Relaxed structures from a DFT study of RuCl2(CO)3 adsorbed on Al-terminated RuAl(100) precovered with 1.9 CH3CH(CH2)CH3 per nm²

They can include metastable forms and reference structures, such as a clean host or a free molecule. Learned potentials proposed many of the starting structures, and made any amorphous part.

A slab (Al48C11Cl2H18O3Ru37), relaxed in rev-vdW-DF2 with the first 48 atoms held:
119
Lattice="10.7907 0 0 -4.1503 9.9606 0 0 0 27.5" pbc="T T F"
Al 0 0 6
Al 4.15 0.83 6
Al 8.3 1.66 6
Al 1.66 2.49 6
Al 5.81 3.32 6
Al -0.83 4.15 6
Al 3.32 4.98 6
Al 7.471 5.81 6
Al 0.83 6.64 6
Al 4.98 7.471 6
Al -1.66 8.3 6
Al 2.49 9.131 6
Ru 2.075 0.415 7.496
Ru 6.225 1.245 7.496
Ru -0.415 2.075 7.496
Ru 3.735 2.905 7.496
Ru 7.886 3.735 7.496
Ru 1.245 4.565 7.496
Ru 5.395 5.395 7.496
Ru -1.245 6.225 7.496
Ru 2.905 7.056 7.496
Ru 7.055 7.886 7.496
Ru 0.415 8.716 7.496
Ru 4.565 9.546 7.496
Al 0 0 8.993
Al 4.15 0.83 8.993
Al 8.3 1.66 8.993
Al 1.66 2.49 8.993
Al 5.81 3.32 8.993
Al -0.83 4.15 8.993
Al 3.32 4.98 8.993
Al 7.471 5.81 8.993
Al 0.83 6.64 8.993
Al 4.98 7.471 8.993
Al -1.66 8.3 8.993
Al 2.49 9.131 8.993
Ru 2.075 0.415 10.489
Ru 6.225 1.245 10.489
Ru -0.415 2.075 10.489
Ru 3.735 2.905 10.489
Ru 7.886 3.735 10.489
Ru 1.245 4.565 10.489
Ru 5.395 5.395 10.489
Ru -1.245 6.225 10.489
Ru 2.905 7.056 10.489
Ru 7.055 7.886 10.489
Ru 0.415 8.716 10.489
Ru 4.565 9.546 10.489
Al 4.156 0.834 11.98
Al 8.306 1.653 11.976
Al 1.67 2.487 11.988
Al 5.801 3.314 11.988
Al -0.836 4.159 11.97
Al 3.322 4.992 11.98
Al 7.473 5.806 11.983
Al 0.837 6.636 11.981
Al 4.981 7.469 11.987
Al -1.655 8.306 11.986
Al 2.48 9.133 11.997
Al 6.628 9.954 11.974
Ru 2.07 0.419 13.516
Ru 6.238 1.234 13.539
Ru -0.387 2.08 13.511
Ru 3.72 2.914 13.54
Ru 7.87 3.735 13.514
Ru 1.249 4.538 13.512
Ru 5.407 5.402 13.528
Ru -1.258 6.25 13.537
Ru 7.069 7.871 13.511
Ru 0.41 8.709 13.528
Ru 4.531 9.519 13.54
Ru 2.918 7.095 13.553
Al 4.149 0.836 14.774
Al 8.329 1.66 14.777
Al -0.842 4.155 14.761
Al 3.32 5.006 14.778
Al 0.839 6.616 14.774
Al 6.621 9.945 14.754
Al 5.796 3.304 14.863
Al 7.475 5.803 14.927
Al 5.022 7.466 14.922
Al -1.677 8.325 14.939
Al 1.67 2.483 15.081
Al 2.463 9.143 15.105
O 6.021 3.687 16.903
H 3.192 4.604 17.041
H 8.179 1.217 17.068
C 1.526 2.317 17.084
C 6.584 4.726 17.133
C 2.182 9.065 17.105
H 1.187 8.586 17.209
H 1.279 1.248 17.251
Cl 5.363 7.567 17.252
Cl -1.908 8.352 17.25
H 5.683 1.147 17.402
H 0.631 2.873 17.422
H 3.629 2.209 17.597
H 2.893 8.356 17.566
Ru 7.417 6.245 17.691
C 6.322 0.404 17.926
C 2.707 2.684 17.997
C 2.945 4.193 18.047
C -1.775 5.332 17.955
C 7.718 1.009 18.06
O -0.772 4.786 18.14
H 2.045 4.727 18.391
H 8.406 0.311 18.566
H 7.708 1.959 18.617
H 3.788 4.461 18.703
H 0.544 9.75 19.242
C 5.717 0.189 19.319
H 2.363 1.061 19.414
C 2.496 2.153 19.421
C 7.208 6.66 19.595
H 5.676 1.128 19.895
H 1.59 2.6 19.862
H 2.171 9.425 19.889
H 3.349 2.39 20.078
O 7.004 6.676 20.727

A slab (Al48C11Cl2H18O3Ru37), relaxed in rev-vdW-DF2 with the first 48 atoms held:
119
Lattice="10.7907 0 0 -4.1503 9.9606 0 0 0 27.5" pbc="T T F"
Al 0 0 6
Al 4.15 0.83 6
Al 8.3 1.66 6
Al 1.66 2.49 6
Al 5.81 3.32 6
Al -0.83 4.15 6
Al 3.32 4.98 6
Al 7.471 5.81 6
Al 0.83 6.64 6
Al 4.98 7.471 6
Al -1.66 8.3 6
Al 2.49 9.131 6
Ru 2.075 0.415 7.496
Ru 6.225 1.245 7.496
Ru -0.415 2.075 7.496
Ru 3.735 2.905 7.496
Ru 7.886 3.735 7.496
Ru 1.245 4.565 7.496
Ru 5.395 5.395 7.496
Ru -1.245 6.225 7.496
Ru 2.905 7.056 7.496
Ru 7.055 7.886 7.496
Ru 0.415 8.716 7.496
Ru 4.565 9.546 7.496
Al 0 0 8.993
Al 4.15 0.83 8.993
Al 8.3 1.66 8.993
Al 1.66 2.49 8.993
Al 5.81 3.32 8.993
Al -0.83 4.15 8.993
Al 3.32 4.98 8.993
Al 7.471 5.81 8.993
Al 0.83 6.64 8.993
Al 4.98 7.471 8.993
Al -1.66 8.3 8.993
Al 2.49 9.131 8.993
Ru 2.075 0.415 10.489
Ru 6.225 1.245 10.489
Ru -0.415 2.075 10.489
Ru 3.735 2.905 10.489
Ru 7.886 3.735 10.489
Ru 1.245 4.565 10.489
Ru 5.395 5.395 10.489
Ru -1.245 6.225 10.489
Ru 2.905 7.056 10.489
Ru 7.055 7.886 10.489
Ru 0.415 8.716 10.489
Ru 4.565 9.546 10.489
Al 0.001 0.002 11.973
Al 4.17 0.828 11.988
Al 8.305 1.657 11.993
Al 1.649 2.487 11.982
Al 5.807 3.329 11.987
Al -0.839 4.156 11.981
Al 3.323 4.979 11.971
Al 7.476 5.794 11.98
Al 0.834 6.641 11.977
Al 4.982 7.477 11.994
Al -1.665 8.296 11.984
Al 2.481 9.136 11.977
Ru 2.101 0.416 13.506
Ru 6.249 1.268 13.533
Ru -0.429 2.079 13.53
Ru 3.722 2.886 13.513
Ru 7.88 3.692 13.548
Ru 1.244 4.549 13.524
Ru 5.391 5.418 13.536
Ru -1.242 6.247 13.541
Ru 2.929 7.064 13.514
Ru 7.046 7.873 13.517
Ru 0.386 8.718 13.539
Ru 4.563 9.552 13.523
Al 0.013 0.003 14.745
Al -0.836 4.154 14.799
Al 3.322 4.971 14.771
Al 7.47 5.79 14.78
Al 0.858 6.642 14.784
Al 2.481 9.143 14.764
Al 4.178 0.833 14.922
Al 1.661 2.456 14.902
Al 5.788 3.341 14.858
Al -1.698 8.328 14.939
Al 8.31 1.649 15.113
Al 4.977 7.494 15.081
O 5.482 3.031 16.879
C 8.47 1.597 17.133
C 4.78 2.086 17.124
H 3.456 5.343 17.061
C 5.08 7.632 17.088
Cl 1.749 2.221 17.226
H -0.807 3.146 17.24
H 7.761 4.318 17.174
Cl -1.864 8.563 17.244
H 9.063 0.682 17.328
H 5.973 8.264 17.273
H 5.921 5.661 17.411
H 4.228 8.223 17.471
H 7.487 1.395 17.602
Ru 3.696 0.739 17.685
C 9.14 2.769 17.873
C 5.214 6.349 17.923
C 0.973 9.535 17.942
C 8.202 3.951 18.116
C 3.877 5.621 18.054
O 1.834 8.782 18.112
H 3.123 6.268 18.531
H 3.961 4.689 18.634
H 8.731 4.792 18.592
H 7.366 3.658 18.773
H -0.35 1.477 19.067
C 9.749 2.32 19.207
H 6.778 7.106 19.241
C 5.788 6.631 19.317
C 3.224 0.79 19.587
H -0.493 3.138 19.702
H 8.945 1.988 19.885
H 5.896 5.708 19.91
H 5.127 7.318 19.871
O 3.129 0.984 20.717

A slab (Al48C11Cl2H18O3Ru37), relaxed in rev-vdW-DF2 with the first 48 atoms held:
119
Lattice="10.7907 0 0 -4.1503 9.9606 0 0 0 27.5" pbc="T T F"
Al 0 0 6
Al 4.15 0.83 6
Al 8.3 1.66 6
Al 1.66 2.49 6
Al 5.81 3.32 6
Al -0.83 4.15 6
Al 3.32 4.98 6
Al 7.471 5.81 6
Al 0.83 6.64 6
Al 4.98 7.471 6
Al -1.66 8.3 6
Al 2.49 9.131 6
Ru 2.075 0.415 7.496
Ru 6.225 1.245 7.496
Ru -0.415 2.075 7.496
Ru 3.735 2.905 7.496
Ru 7.886 3.735 7.496
Ru 1.245 4.565 7.496
Ru 5.395 5.395 7.496
Ru -1.245 6.225 7.496
Ru 2.905 7.056 7.496
Ru 7.055 7.886 7.496
Ru 0.415 8.716 7.496
Ru 4.565 9.546 7.496
Al 0 0 8.993
Al 4.15 0.83 8.993
Al 8.3 1.66 8.993
Al 1.66 2.49 8.993
Al 5.81 3.32 8.993
Al -0.83 4.15 8.993
Al 3.32 4.98 8.993
Al 7.471 5.81 8.993
Al 0.83 6.64 8.993
Al 4.98 7.471 8.993
Al -1.66 8.3 8.993
Al 2.49 9.131 8.993
Ru 2.075 0.415 10.489
Ru 6.225 1.245 10.489
Ru -0.415 2.075 10.489
Ru 3.735 2.905 10.489
Ru 7.886 3.735 10.489
Ru 1.245 4.565 10.489
Ru 5.395 5.395 10.489
Ru -1.245 6.225 10.489
Ru 2.905 7.056 10.489
Ru 7.055 7.886 10.489
Ru 0.415 8.716 10.489
Ru 4.565 9.546 10.489
Al 4.125 0.822 12.003
Al 8.292 1.666 11.967
Al 1.662 2.465 11.988
Al 5.815 3.311 11.971
Al -0.826 4.152 11.966
Al 3.325 4.992 11.965
Al 7.468 5.821 11.988
Al 0.822 6.645 11.973
Al 4.995 7.468 11.974
Al -1.655 8.327 12.008
Al 2.48 9.13 11.983
Al -4.132 9.95 12.008
Ru 6.222 1.216 13.523
Ru -0.422 2.054 13.507
Ru 3.741 2.91 13.486
Ru 7.88 3.76 13.502
Ru 1.256 4.557 13.509
Ru 5.42 5.391 13.511
Ru -1.269 6.232 13.518
Ru 2.903 7.077 13.508
Ru 7.08 7.881 13.549
Ru 0.431 8.738 13.532
Ru 4.537 9.542 13.491
Ru 2.06 0.411 13.658
Al 8.286 1.675 14.765
Al 1.656 2.506 14.847
Al 5.816 3.304 14.806
Al -0.833 4.147 14.76
Al 3.345 4.991 14.766
Al 0.819 6.647 14.762
Al 4.988 7.469 14.776
Al 4.189 0.85 14.938
Al -1.619 8.271 14.932
Al 6.563 9.926 14.955
Al 7.467 5.808 15.063
Al 2.482 9.109 15.097
H 6.123 3.853 16.829
C 4.074 1.358 16.965
H 1.67 6.468 16.967
Ru 2.139 0.879 17.066
C 7.375 5.649 17.071
C 2.552 9.105 17.112
Cl 6.081 9.778 17.136
Cl -1.45 8.375 17.194
H 3.983 7.467 17.284
H 7.297 0.035 17.388
C 1.477 2.591 17.357
H 8.481 3.141 17.388
H 6.853 6.557 17.426
H -2.388 5.734 17.466
H 1.537 9.302 17.498
C 6.711 4.397 17.648
O 4.806 1.841 17.772
O 1.061 3.601 17.773
C 3.108 7.878 17.851
C 2.061 6.773 17.962
C 7.727 3.379 18.161
H 4.883 5.396 18.277
H 2.455 5.86 18.434
H 7.244 2.443 18.474
H 1.194 7.12 18.547
C 5.658 4.74 18.705
C 2.068 0.761 18.952
H 8.275 3.799 19.02
H 5.173 3.843 19.113
H 4.403 8.994 19.212
C 3.613 8.232 19.256
H 6.138 5.292 19.529
H 4.014 7.349 19.779
H 2.783 8.637 19.857
O 2.021 0.723 20.103

A slab (Al48C11Cl2H18O3Ru37, net moment 0.2 μB), relaxed in rev-vdW-DF2 with the first 48 atoms held:
119
Lattice="10.7907 0 0 -4.1503 9.9606 0 0 0 32.5" pbc="T T F"
Al 0 0 6
Al 4.15 0.83 6
Al 8.3 1.66 6
Al 1.66 2.49 6
Al 5.81 3.32 6
Al -0.83 4.15 6
Al 3.32 4.98 6
Al 7.471 5.81 6
Al 0.83 6.64 6
Al 4.98 7.471 6
Al -1.66 8.3 6
Al 2.49 9.131 6
Ru 2.075 0.415 7.496
Ru 6.225 1.245 7.496
Ru -0.415 2.075 7.496
Ru 3.735 2.905 7.496
Ru 7.886 3.735 7.496
Ru 1.245 4.565 7.496
Ru 5.395 5.395 7.496
Ru -1.245 6.225 7.496
Ru 2.905 7.056 7.496
Ru 7.055 7.886 7.496
Ru 0.415 8.716 7.496
Ru 4.565 9.546 7.496
Al 0 0 8.993
Al 4.15 0.83 8.993
Al 8.3 1.66 8.993
Al 1.66 2.49 8.993
Al 5.81 3.32 8.993
Al -0.83 4.15 8.993
Al 3.32 4.98 8.993
Al 7.471 5.81 8.993
Al 0.83 6.64 8.993
Al 4.98 7.471 8.993
Al -1.66 8.3 8.993
Al 2.49 9.131 8.993
Ru 2.075 0.415 10.489
Ru 6.225 1.245 10.489
Ru -0.415 2.075 10.489
Ru 3.735 2.905 10.489
Ru 7.886 3.735 10.489
Ru 1.245 4.565 10.489
Ru 5.395 5.395 10.489
Ru -1.245 6.225 10.489
Ru 2.905 7.056 10.489
Ru 7.055 7.886 10.489
Ru 0.415 8.716 10.489
Ru 4.565 9.546 10.489
Al 4.157 0.842 11.979
Al 8.3 1.66 11.989
Al 1.656 2.49 11.977
Al 5.809 3.322 11.982
Al -0.824 4.15 11.976
Al 3.324 4.978 11.992
Al 7.462 5.799 11.979
Al 0.828 6.643 11.974
Al 4.978 7.475 11.979
Al -1.66 8.301 11.969
Al 2.494 9.125 11.976
Al -4.149 9.959 11.973
Ru 2.082 0.415 13.525
Ru 6.25 1.246 13.526
Ru -0.439 2.065 13.532
Ru 3.73 2.93 13.543
Ru 7.894 3.712 13.527
Ru 1.266 4.576 13.522
Ru 5.371 5.391 13.546
Ru -1.249 6.228 13.527
Ru 2.904 7.032 13.525
Ru 7.057 7.879 13.524
Ru 0.411 8.718 13.527
Ru 4.566 9.573 13.536
Al 0 -0.001 14.799
Al 4.174 0.858 14.788
Al 1.641 2.497 14.779
Al 5.814 3.317 14.821
Al -0.811 4.15 14.779
Al 7.456 5.779 14.786
Al 0.834 6.638 14.821
Al 4.966 7.486 14.783
Al -1.661 8.3 14.803
Al 2.496 9.115 14.777
Al 8.286 1.677 15.092
Al 3.314 4.986 15.089
H 6.273 2.972 16.772
H 1.366 6.326 16.806
C 8.063 1.739 17.107
C 3.088 4.995 17.102
H 7.856 0.701 17.429
H 2.824 3.958 17.382
H 8.179 4.477 17.425
H 3.352 7.705 17.495
H 9.03 2.007 17.572
C 6.969 2.672 17.639
H 4.063 5.189 17.586
C 2.043 5.965 17.662
H 5.586 1.089 18.209
C 7.521 3.993 18.171
H 0.566 4.451 18.191
C 2.674 7.234 18.23
H 6.716 4.692 18.444
H 1.914 7.978 18.522
C 6.024 2.006 18.638
C 1.075 5.314 18.651
H 5.211 2.682 18.945
H 0.305 6.023 18.997
H 8.12 3.812 19.077
H 3.273 6.984 19.12
H 6.582 1.723 19.545
H 1.63 4.95 19.53
Cl 4.375 4.87 20.931
Cl 7.258 3.728 22.074
Ru 5.255 4.43 23.089
C 3.469 4.561 23.73
C 5.625 6.152 23.664
O 5.844 7.217 24.043
O 2.387 4.651 24.107
C 5.944 3.68 24.694
O 6.38 3.235 25.659

A slab (Al48C11Cl2H18O3Ru37), relaxed in rev-vdW-DF2 with the first 48 atoms held:
119
Lattice="10.7907 0 0 -4.1503 9.9606 0 0 0 32.5" pbc="T T F"
Al 0 0 6
Al 4.15 0.83 6
Al 8.3 1.66 6
Al 1.66 2.49 6
Al 5.81 3.32 6
Al -0.83 4.15 6
Al 3.32 4.98 6
Al 7.471 5.81 6
Al 0.83 6.64 6
Al 4.98 7.471 6
Al -1.66 8.3 6
Al 2.49 9.131 6
Ru 2.075 0.415 7.496
Ru 6.225 1.245 7.496
Ru -0.415 2.075 7.496
Ru 3.735 2.905 7.496
Ru 7.886 3.735 7.496
Ru 1.245 4.565 7.496
Ru 5.395 5.395 7.496
Ru -1.245 6.225 7.496
Ru 2.905 7.056 7.496
Ru 7.055 7.886 7.496
Ru 0.415 8.716 7.496
Ru 4.565 9.546 7.496
Al 0 0 8.993
Al 4.15 0.83 8.993
Al 8.3 1.66 8.993
Al 1.66 2.49 8.993
Al 5.81 3.32 8.993
Al -0.83 4.15 8.993
Al 3.32 4.98 8.993
Al 7.471 5.81 8.993
Al 0.83 6.64 8.993
Al 4.98 7.471 8.993
Al -1.66 8.3 8.993
Al 2.49 9.131 8.993
Ru 2.075 0.415 10.489
Ru 6.225 1.245 10.489
Ru -0.415 2.075 10.489
Ru 3.735 2.905 10.489
Ru 7.886 3.735 10.489
Ru 1.245 4.565 10.489
Ru 5.395 5.395 10.489
Ru -1.245 6.225 10.489
Ru 2.905 7.056 10.489
Ru 7.055 7.886 10.489
Ru 0.415 8.716 10.489
Ru 4.565 9.546 10.489
Al 0.001 0 11.972
Al 4.157 0.843 11.98
Al 8.3 1.66 11.99
Al 1.657 2.489 11.977
Al 5.808 3.321 11.982
Al -0.825 4.149 11.975
Al 3.326 4.977 11.991
Al 7.462 5.798 11.978
Al 0.827 6.642 11.972
Al 4.978 7.474 11.977
Al -1.66 8.301 11.968
Al 2.493 9.127 11.975
Ru 2.082 0.414 13.525
Ru 6.249 1.247 13.53
Ru -0.438 2.065 13.53
Ru 3.729 2.931 13.545
Ru 7.894 3.711 13.53
Ru 1.266 4.574 13.519
Ru 5.372 5.393 13.544
Ru -1.249 6.228 13.523
Ru 2.902 7.032 13.52
Ru 7.058 7.88 13.52
Ru 0.41 8.718 13.525
Ru 4.566 9.573 13.534
Al 4.174 0.857 14.79
Al 1.639 2.497 14.78
Al 5.814 3.319 14.817
Al -0.809 4.15 14.777
Al 7.457 5.781 14.782
Al 0.832 6.636 14.813
Al 4.967 7.487 14.778
Al -1.66 8.298 14.802
Al 2.496 9.112 14.774
Al 6.64 9.959 14.797
Al 8.291 1.671 15.092
Al 3.314 4.993 15.084
H 1.304 6.259 16.786
H 6.344 3.008 16.852
C 8.07 1.682 17.109
C 3.094 5.031 17.099
H 7.762 0.655 17.383
H 2.863 3.991 17.4
H 8.382 4.404 17.359
H 3.236 7.766 17.357
H 9.053 1.833 17.592
H 4.065 5.27 17.574
C 2.019 5.978 17.639
C 7.065 2.69 17.68
C 7.739 3.977 18.15
C 2.598 7.303 18.132
H 0.616 4.431 18.266
H 5.614 1.222 18.387
H 7.003 4.742 18.446
H 1.806 8.019 18.406
C 1.105 5.329 18.678
C 6.157 2.104 18.763
H 8.383 3.772 19.02
H 0.329 6.019 19.044
H 3.22 7.137 19.025
H 5.418 2.841 19.116
H 1.706 5.018 19.548
H 6.759 1.781 19.626
Cl 3.017 6.814 21.886
Cl -0.201 6.191 22.242
O 4.361 3.426 22.489
C 3.375 4.005 22.601
Ru 1.765 5.008 22.738
C 0.634 3.503 23.021
O -0.071 2.611 23.185
C 2.019 5.218 24.558
O 2.179 5.344 25.69

A slab (Al48C8H18Ru36), relaxed in rev-vdW-DF2 with the first 48 atoms held:
110
Lattice="10.7907 0 0 -4.1503 9.9606 0 0 0 27.5" pbc="T T F"
Al 0 0 6
Al 4.15 0.83 6
Al 8.3 1.66 6
Al 1.66 2.49 6
Al 5.81 3.32 6
Al -0.83 4.15 6
Al 3.32 4.98 6
Al 7.471 5.81 6
Al 0.83 6.64 6
Al 4.98 7.471 6
Al -1.66 8.3 6
Al 2.49 9.131 6
Ru 2.075 0.415 7.496
Ru 6.225 1.245 7.496
Ru -0.415 2.075 7.496
Ru 3.735 2.905 7.496
Ru 7.886 3.735 7.496
Ru 1.245 4.565 7.496
Ru 5.395 5.395 7.496
Ru -1.245 6.225 7.496
Ru 2.905 7.056 7.496
Ru 7.055 7.886 7.496
Ru 0.415 8.716 7.496
Ru 4.565 9.546 7.496
Al 0 0 8.993
Al 4.15 0.83 8.993
Al 8.3 1.66 8.993
Al 1.66 2.49 8.993
Al 5.81 3.32 8.993
Al -0.83 4.15 8.993
Al 3.32 4.98 8.993
Al 7.471 5.81 8.993
Al 0.83 6.64 8.993
Al 4.98 7.471 8.993
Al -1.66 8.3 8.993
Al 2.49 9.131 8.993
Ru 2.075 0.415 10.489
Ru 6.225 1.245 10.489
Ru -0.415 2.075 10.489
Ru 3.735 2.905 10.489
Ru 7.886 3.735 10.489
Ru 1.245 4.565 10.489
Ru 5.395 5.395 10.489
Ru -1.245 6.225 10.489
Ru 2.905 7.056 10.489
Ru 7.055 7.886 10.489
Ru 0.415 8.716 10.489
Ru 4.565 9.546 10.489
Al 10.788 0.001 11.973
Al 4.152 0.831 11.983
Al 8.302 1.659 11.974
Al 1.663 2.488 11.988
Al 5.799 3.303 11.978
Al -0.832 4.153 11.969
Al 3.318 4.985 11.975
Al 7.471 5.81 11.964
Al 0.831 6.639 11.976
Al 4.981 7.468 11.968
Al -1.647 8.315 11.979
Al 2.486 9.133 11.99
Ru 2.067 0.44 13.536
Ru -0.394 2.085 13.523
Ru 3.705 2.904 13.541
Ru 7.877 3.735 13.518
Ru 1.244 4.542 13.523
Ru 5.399 5.387 13.518
Ru -1.25 6.233 13.523
Ru 2.903 7.082 13.529
Ru 7.066 7.882 13.517
Ru 0.445 8.719 13.544
Ru 4.545 9.536 13.519
Ru 6.234 1.216 13.551
Al 4.148 0.832 14.811
Al 8.325 1.658 14.775
Al 5.791 3.29 14.782
Al -0.833 4.149 14.786
Al 3.309 5.002 14.777
Al 7.469 5.807 14.798
Al 0.838 6.62 14.78
Al 4.984 7.47 14.78
Al -1.639 8.334 14.789
Al 6.619 9.959 14.77
Al 1.652 2.495 15.087
Al 2.511 9.133 15.107
H 8.139 1.392 17.068
C 1.552 2.344 17.102
C 2.523 8.945 17.125
H 3.436 1.266 17.186
H 0.756 1.592 17.283
H 3.925 3.734 17.312
H 1.669 8.27 17.344
H 3.424 8.363 17.414
H 1.163 3.285 17.538
H 5.766 0.873 17.661
C 2.82 1.927 17.856
C 6.568 0.208 18.048
C 7.863 1.017 18.077
C 3.688 3.135 18.209
H 8.709 0.398 18.422
H 7.789 1.901 18.729
H 4.64 2.836 18.676
H 1.962 0.181 18.844
H 3.154 3.793 18.915
C 2.512 1.098 19.108
H 1.099 9.201 19.495
C 2.041 9.769 19.481
H 3.428 0.808 19.646
H 1.879 1.681 19.797
H 2.825 9.125 19.914
H 6.074 0.687 20.137
